Calculated properties

Calculations on H_i in a-In-W-Zn-O (In:W:Zn = 3:1:2) (155-atom cell, configuration 2) with HSE06 + transition-state theory with r2SCAN prefactors (remark: a learned potential made the glass; the activation energy is too high, to judge by measurements on In-Ga-Zn oxides) yield an activation energy of the defect's diffusivity (charge +1, 100 to 400 °C) of 1.00 eV and a log10 of the diffusivity's Arrhenius prefactor in cm²/s (charge +1, 100 to 400 °C) of -2.0. With LAK ΔSCF on r2SCAN geometries, we obtain for an O atom (bonded to 1 Si at 1.66 Å and 3 W at 2.12 to 2.34 Å; 2.8 Å from the defect's centre; 1.5 Å outside the electrode's outer plane) at interstitial O (1.2 Å outside the electrode's outer plane) in a stack of W(110)/a-SiO₂/W(110) stack with 1.8 extra O atoms per nm² (remark: atoms' shifts narrowly missed their lab check; one small model of the interface; the stack has a lower, rebuilt form) a core-level O 1s binding-energy shift (relative to the same atom without the defect) of -0.13 eV. With HSE06 on r2SCAN geometries, we obtain for an In atom (bonded to 5 O; 3.29 Å from the defect) at interstitial H (charge -1; as H on metal; nearest metals Zn at 1.6 Å, Zn at 2.4 Å, In at 2.7 Å, In at 3.3 Å and In at 3.4 Å) in amorphous In-Zn oxide (In:Zn = 2:1) (remark: such values missed their lab check, which had only other elements; a learned potential made the glass; usually not the lowest form at this charge) a quadrupole coupling C_Q of ¹¹⁵In of 210 MHz. With ωB97M-V/SMD//B3LYP-D4, we obtain for the second saddle point along the aqueous acid-hydrolysis pathway for Si-Ge bond scission in Si(GeH₃)₂(OH)-GeH₃ by H₃O⁺ (SiGe cluster model) (3 further explicit waters, etchant at 1 mol/L, direct path with no adduct; at this point: 3 H transfers) an intrinsic atomic orbital charge on the central Si of 1.08 e and an intrinsic atomic orbital charge on the leaving Ge of -0.24 e. Calculations on Si at the Hf position adjacent to Ba at the Hf position in baddeleyite-type hafnium dioxide (global-minimum configuration found for each charge state) with r2SCAN (remark: not checked against measurements) yield a relaxation volume (charge -2, Fermi level at the valence band top) of 12.6 Å³, a relaxation volume (charge -2, Fermi level at the conduction band bottom) of 10.9 Å³, a slope of the formation energy with tensile biaxial strain in the (001) plane (charge -2, Fermi level at the valence band top) of -201 meV/% and a slope of the formation energy with tensile strain under uniaxial stress along [100] (charge -2, Fermi level at the valence band top) of -165 meV/%. Calculations on a native O interstitial adjacent to W at the Hf position in ordered Hf₀.₅Zr₀.₅O₂ (space group Pc) (polar orthorhombic phase, Hf and Zr in alternate (001) planes, charge -1, spin 1/2, about C1 symmetry, nucleus: O with 1 W at 1.85 Å and 2 Zr at 2.30 to 2.38 Å, part of the defect, 1.85 Å from the atom with the most spin) with r2SCAN on HSE06 geometries (remark: in a test radical the isotropic part was over 25% off the all-electron value) yield an isotropic ¹⁷O hyperfine coupling a of 2.22 MHz and an axial ¹⁷O hyperfine coupling b (A∥ = a + 2b) of 1.86 MHz. With r2SCAN, we obtain for an O atom (bonded to 2 Ga and 1 Zn; 2.78 Å from the defect) at an O vacancy (charge +2; the missing O was bonded to 2 Ga and 1 Zn; nearest metals Zn at 2.1 Å, Ga at 2.4 Å, Ga at 2.6 Å, Ga at 2.9 Å and Ga at 3.2 Å) in amorphous Ga-Zn oxide (Ga:Zn = 5:1) (remark: such values missed their lab check; a learned potential made the glass) a quadrupole coupling C_Q of ¹⁷O of 6.60 MHz and a field-gradient asymmetry η of 0.41. Calculations on the removal of one surface atom as AlF3(g) on fluorinated α-Al₂O₃ (0001) surface with 15.3 bridging F/nm², after uptake of 4.4 HF/nm² (surface unit cell of 1.37 nm²) with rev-vdW-DF2//r2SCAN+rVV10 (remark: not checked against measurements; a rebuilt layer, which a real surface needn't reach; an upper bound) yield a removal energy (at the easiest site found, with any ligands taken from the surface) of 2.67 eV.